{"formula": "MoO(C6H6) adsorbed on the Mo(110) surface", "xc": "rev-vdW-DF2", "C–H bond length in the adsorbate [Å]": 1.16, "Mo–O bond length in the adsorbate [Å]": 2.07}